We ran HSE06 on Hf2PtCaO6 (space group Cmmm) and found that its theoretical lowest direct bandgap is 2.89 eV.
We ran HSE06 on LaGaN2 (space group I-42d) and found that its theoretical lowest direct bandgap is 3.20 eV.